Q: What does PBEsol give for a (110) film of RbK4F5 (about 11 Å thick ({321} on the underlying cubic axes), with Na for the outermost K)?
A: The electron affinity χ is 1.3 eV.

Task: estimate the N12 result for the (100) surface of potassium tin bromide (K₂SnBr₄) [#12] (12.4 Å film).
Answer: electron affinity χ 3.3 eV

Task: estimate the PBEsol result for the (100) surface of magnesium gold gallium selenide (Mg₂AuGaSe₄) [#121] (8.9 Å film).
Answer: electron affinity χ 4.7 eV

Q: What does r²SCAN give for the (100) surface of Pb2SnSSe2 [Imm2] (8.5 Å film)?
A: The electron affinity χ is 3.4 eV.

Task: estimate the PBEsol result for the Sn_Zr defect in a sheet of hafnium zirconium selenide (Hf₃Zr₂Se₁₀) (1 in 4).
Answer: electron affinity χ 5.4 eV

Q: What does WC give for the (100) surface of cadmium zinc telluride (CdZn₄Te₅) [#82] (14.6 Å film)?
A: The electron affinity χ is 4.1 eV.

Task: estimate the r2SCAN+rVV10 result for cobalt phosphoselenide (001) [#61] (11.1 Å film).
Answer: electron affinity χ 4.6 eV

Task: estimate the r²SCAN result for the (100) surface of KLiZnO2 [C2/m] (9.3 Å film).
Answer: electron affinity χ 0.9 eV